{"formula": "aqueous cleavage of the Si-O bond of Si(OH)2-O in the ring Si(OH)2O(Si(OH)2O) (a cluster model of strained SiO2) by water (helped by H3PO4)", "case": "associative pathway, 3 additional explicit waters, etchant concentration 1 mol/L", "xc": "LC-ωPBE-D3(BJ)/SMD//B3LYP-D4", "remark": "this method missed its lab check; in ωB97M-V/SMD it lies below a neighboring minimum, so is no barrier from that side", "Gibbs energy of the second transition state relative to the separated reactants (H transfer, 25 °C) [kJ/mol]": 14.2, "Gibbs energy of the third transition state relative to the separated reactants (Si-O breaks and H transfer, 25 °C) [kJ/mol]": 11.5}
{"formula": "the aqueous cleavage of the Zr-O bond of Zr(OH)3-OSi(OH)3 (a cluster model of a silicate of Zr) by H3PO4", "case": "3 further explicit waters, etchant at 1 mol/L, a path on which the metal first binds the new group", "xc": "ωB97M-V/C-PCM//B3LYP-D4", "remark": "this method missed its lab check; in ωB97M-V/SMD it lies below a neighboring minimum, so is no barrier from that side; includes the metal's uptake of water; the metal may hold too few waters; forms with a further bridge, which can be much lower, were left out", "Gibbs energy of the second transition state relative to the separated reactants (2 H transfers, 25 °C) [kJ/mol]": -62.5}
{"formula": "the aqueous cleavage of the B-O bond of B(OH)2-OSi(OH)3 (a cluster model of borosilicate glass) by water (helped by acetic acid)", "case": "3 further explicit waters, etchant at 1 mol/L, associative path", "xc": "r2SCAN-D4/SMD//B3LYP-D4", "remark": "this method missed its lab check; in ωB97M-V/SMD it lies below a neighboring minimum, so is no barrier from that side", "Gibbs energy of the second transition state relative to the separated reactants (2 H transfers, 25 °C) [kJ/mol]": 24.2}
{"formula": "the aqueous cleavage of the Si-O bond of Si(OSiH3)3-OSiH3 (a cluster model of SiO2) by HF with H3O⁺", "case": "3 further explicit waters, etchant at 1 mol/L, its parts already together, associative path", "xc": "ωB97M-V/SMD//B3LYP-D4", "remark": "this method missed its lab check; in ωB97M-V/SMD it lies below a neighboring minimum, so is no barrier from that side", "Gibbs energy of the second transition state relative to the separated reactants (H transfer, 25 °C) [kJ/mol]": 63.7, "Gibbs energy of the third transition state relative to the separated reactants (Si-O breaks, 25 °C) [kJ/mol]": 55.8}
{"formula": "aqueous cleavage of the Si-O bond of Si(OH)F2-OSiH3 (a cluster model of SiO2) by water (helped by NH4⁺)", "case": "associative pathway, 3 additional explicit waters, etchant concentration 1 mol/L", "xc": "ωB97M-V/SMD//B3LYP-D4", "remark": "this method missed its lab check; in ωB97M-V/SMD it lies below a neighboring minimum, so is no barrier from that side", "Gibbs energy of the second transition state relative to the separated reactants (H transfer, 25 °C) [kJ/mol]": 34.9, "Gibbs energy of the third transition state relative to the separated reactants (H transfer, 25 °C) [kJ/mol]": 48.1, "Gibbs energy of the fourth transition state relative to the separated reactants (Si-O breaks, 25 °C) [kJ/mol]": 49.0}
{"formula": "Si–O bond cleavage in Si(OSiH3)F2-OSiH3 (a cluster model of SiO2) by H2SO4 in aqueous solution", "case": "associative reaction path, 1 M etchant as a preformed complex, 3 added explicit waters", "xc": "PBE0-D3(BJ)/SMD//B3LYP-D4", "remark": "this method missed its lab check; in ωB97M-V/SMD it lies below a neighboring minimum, so is no barrier from that side", "Gibbs energy of the second transition state relative to the separated reactants (H transfer, 25 °C) [kJ/mol]": 68.9, "Gibbs energy of the third transition state relative to the separated reactants (Si-O breaks and H transfer, 25 °C) [kJ/mol]": 69.9}
{"formula": "Si-N bond breaking by acid hydrolysis (H3O⁺ in water, Si3N4 cluster model Si(OH)3-NH2)", "case": "associative pathway, 4 additional explicit waters, etchant concentration 1 mol/L", "xc": "DLPNO-CCSD(T)/CBS//B3LYP-D4 plus ωB97M-V/SMD solvation", "remark": "this method missed its lab check; in ωB97M-V/SMD it lies below a neighboring minimum, so is no barrier from that side", "Gibbs energy of the second transition state relative to the separated reactants (H transfer, 25 °C) [kJ/mol]": -11.2}
{"formula": "Si(SiH3)3-Cl + H2O (aqueous Si-Cl cleavage assisted by NH3, cluster model of halogen-etched Si)", "case": "associative pathway, 3 additional explicit waters, etchant concentration 1 mol/L", "xc": "r2SCAN-D4/SMD//B3LYP-D4", "remark": "this method missed its lab check; in ωB97M-V/SMD it lies below a neighboring minimum, so is no barrier from that side", "Gibbs energy of the second transition state relative to the separated reactants (Si-Cl breaks and 2 H transfers, 25 °C) [kJ/mol]": 8.3}
{"formula": "aqueous cleavage of the Si-Si bond of SiH(OSiH3)2-SiH3 (a cluster model of silicon's native oxide) by F⁻", "case": "associative pathway, 3 additional explicit waters, etchant concentration 1 mol/L", "xc": "ωB97M-V/C-PCM//B3LYP-D4", "remark": "this method missed its lab check; no saddle was found, so a constrained structure stands in for it", "Gibbs energy of the second transition state relative to the separated reactants (Si-Si breaks, 25 °C) [kJ/mol]": 44.5}
{"formula": "aqueous cleavage of the Si-N bond of Si(NHSiH3)3-NH2 (a cluster model of silicon nitride) by water (helped by acetic acid)", "case": "associative pathway, 3 additional explicit waters, etchant concentration 1 mol/L", "xc": "LC-ωPBE-D3(BJ)/SMD//B3LYP-D4", "remark": "this method missed its lab check; in ωB97M-V/SMD it lies below a neighboring minimum, so is no barrier from that side", "Gibbs energy of the second transition state relative to the separated reactants (H transfer, 25 °C) [kJ/mol]": 6.6, "Gibbs energy of the third transition state relative to the separated reactants (Si-N breaks, 25 °C) [kJ/mol]": 15.2}
{"formula": "aqueous-phase H3O⁺-promoted hydrolysis of the Si–N linkage in a Si(OSiH3)(NH2)2-NHSiH3 cluster representing silicon oxynitride", "case": "associative pathway, 3 additional explicit waters, etchant concentration 1 mol/L", "xc": "ωB97M-V/SMD//B3LYP-D4", "remark": "this method missed its lab check; in ωB97M-V/SMD it lies below a neighboring minimum, so is no barrier from that side", "Gibbs energy of the second transition state relative to the separated reactants (H transfer, 25 °C) [kJ/mol]": -1.8, "Gibbs energy of the third transition state relative to the separated reactants (2 H transfers, 25 °C) [kJ/mol]": -1.2}
{"formula": "aqueous HO2⁻ etch step that breaks the Si-Ge bond of the SiGe model cluster SiH2(GeH3)-GeH3 but not the etchant's O-O bond", "case": "associative pathway, 3 additional explicit waters, etchant concentration 1 mol/L", "xc": "ωB97M-V/C-PCM//B3LYP-D4", "remark": "this method missed its lab check; no saddle was found, so a constrained structure stands in for it", "Gibbs energy of the second transition state relative to the separated reactants (Si-Ge breaks, 25 °C) [kJ/mol]": 24.6}
{"formula": "aqueous cleavage of the Si-O bond of Si(OH)-O at a corner of the prism Si6O9, on the edge between its two triangles, whose other corners bear H (a cluster model of SiO2) by water", "case": "associative pathway in pure water, 3 extra explicit H2O", "xc": "r2SCAN-D4/SMD//B3LYP-D4", "remark": "this method missed its lab check; in ωB97M-V/SMD it lies below a neighboring minimum, so is no barrier from that side", "Gibbs energy of the second transition state relative to the separated reactants (2 H transfers, 25 °C) [kJ/mol]": 59.6}
{"formula": "Si–O bond cleavage in Si(OSiH3)2(OH)-OSiH3 (SiO2 cluster model) by HF with H3PO4 in aqueous solution", "case": "associative reaction path, 1 M etchant as a preformed complex, 3 added explicit waters", "xc": "ωB97M-V/SMD//B3LYP-D4", "remark": "this method missed its lab check; in ωB97M-V/SMD it lies below a neighboring minimum, so is no barrier from that side", "Gibbs energy of the second transition state relative to the separated reactants (H transfer, 25 °C) [kJ/mol]": 44.8}
{"formula": "Ge–Si bond-breaking step for Ge(OSiH3)(SiH3)2-SiH3 + OH⁻ in aqueous solution (cluster model of the SiGe underlying the native oxide)", "case": "associative pathway, 3 additional explicit waters, etchant concentration 1 mol/L", "xc": "r2SCAN-D4/SMD//B3LYP-D4", "remark": "this method missed its lab check; no saddle was found, so a constrained structure stands in for it", "Gibbs energy of the second transition state relative to the separated reactants (Ge-Si breaks, 25 °C) [kJ/mol]": 107.6}
{"formula": "Si-C bond breaking in the Si(OH)3-C(SiH3)3 model cluster for SiC or SiCO (etchant: HF, solvent: water)", "case": "associative pathway, 3 additional explicit waters, etchant concentration 1 mol/L", "xc": "r2SCAN-D4/SMD//B3LYP-D4", "remark": "this method missed its lab check; no saddle was found, so a constrained structure stands in for it", "Gibbs energy of the second transition state relative to the separated reactants (Si-C breaks, 25 °C) [kJ/mol]": 91.5}
{"formula": "Si–N bond-breaking step in wet etching of silicon nitride by aqueous HF in the presence of H3O⁺ (SiF-NH at one corner of a Si4(NH)6 cage cluster, H at the others)", "case": "associative reaction path, 1 M etchant as a preformed complex, 3 added explicit waters", "xc": "ωB97M-V/SMD//B3LYP-D4", "remark": "this method missed its lab check; in ωB97M-V/SMD it lies below a neighboring minimum, so is no barrier from that side", "Gibbs energy of the second transition state relative to the separated reactants (Si-N breaks, 25 °C) [kJ/mol]": -89.2}
{"formula": "Si–F hydrolysis of Si(OH)3-F (aqueous, H3PO4-assisted)", "case": "associative pathway, 3 additional explicit waters, etchant concentration 1 mol/L", "xc": "LC-ωPBE-D3(BJ)/SMD//B3LYP-D4", "remark": "this method missed its lab check; in ωB97M-V/SMD it lies below a neighboring minimum, so is no barrier from that side", "Gibbs energy of the second transition state relative to the separated reactants (H transfer, 25 °C) [kJ/mol]": 50.6}
{"formula": "hydrolysis of the Si-Si bond in SiH2(OH)-Si(SiH3)3 (a cluster model of silicon) in aqueous solution", "case": "3 additional explicit water molecules, pure water, direct pathway without an adduct", "xc": "ωB97M-V/C-PCM//B3LYP-D4", "remark": "this method missed its lab check; in ωB97M-V/SMD it lies below a neighboring minimum, so is no barrier from that side", "Gibbs energy of the second transition state relative to the separated reactants (H transfer, 25 °C) [kJ/mol]": 51.6}
{"formula": "the aqueous cleavage of the Si-Si bond of SiH(GeH3)2-SiH3 (a cluster model of SiGe) by water", "case": "3 further explicit waters, in pure water, direct path with no adduct", "xc": "ωB97M-V/C-PCM//B3LYP-D4", "remark": "this method missed its lab check; in ωB97M-V/SMD it lies below a neighboring minimum, so is no barrier from that side", "Gibbs energy of the second transition state relative to the separated reactants (3 H transfers, 25 °C) [kJ/mol]": 145.8}
{"formula": "aqueous cleavage of the Si-O bond of Si(CH2Cl)(OH)2-OSiH3 (a cluster model of a low-k film or a silane's monolayer) by HF", "case": "associative pathway, 3 additional explicit waters, etchant concentration 1 mol/L", "xc": "PBE0-D3(BJ)/SMD//B3LYP-D4", "remark": "this method missed its lab check; in ωB97M-V/SMD it lies below a neighboring minimum, so is no barrier from that side", "Gibbs energy of the second transition state relative to the separated reactants (H transfer, 25 °C) [kJ/mol]": 45.1, "Gibbs energy of the third transition state relative to the separated reactants (Si-O breaks, 25 °C) [kJ/mol]": 46.7}
{"formula": "Si nitride Si-N bond cleavage by F⁻ (Si(NHSiH3)3-NH2 cluster, water as solvent)", "case": "associative pathway, 3 additional explicit waters, etchant concentration 1 mol/L", "xc": "LC-ωPBE-D3(BJ)/SMD//B3LYP-D4", "remark": "this method missed its lab check; in ωB97M-V/SMD it lies below a neighboring minimum, so is no barrier from that side", "Gibbs energy of the second transition state relative to the separated reactants (H transfer, 25 °C) [kJ/mol]": 46.2}
{"formula": "the aqueous cleavage of the Si-O bond of Si(OSiH3)(OH)2-OSiH3 (a cluster model of SiO2) by two HF", "case": "3 further explicit waters, etchant at 1 mol/L, its parts already together, associative path", "xc": "LC-ωPBE-D3(BJ)/SMD//B3LYP-D4", "remark": "this method missed its lab check; in ωB97M-V/SMD it lies below a neighboring minimum, so is no barrier from that side", "Gibbs energy of the second transition state relative to the separated reactants (H transfer, 25 °C) [kJ/mol]": 44.5}
{"formula": "the aqueous cleavage of the Si-N bond of Si(OH)3-N(SiH3)2 (a cluster model of silicon nitride) by HO2⁻ (keeping its O-O bond)", "case": "3 further explicit waters, etchant at 1 mol/L, associative path", "xc": "ωB97M-V/SMD//B3LYP-D4", "remark": "this method missed its lab check; in ωB97M-V/SMD it lies below a neighboring minimum, so is no barrier from that side", "Gibbs energy of the second transition state relative to the separated reactants (H transfer, 25 °C) [kJ/mol]": 47.7, "Gibbs energy of the third transition state relative to the separated reactants (Si-N breaks, 25 °C) [kJ/mol]": 47.7}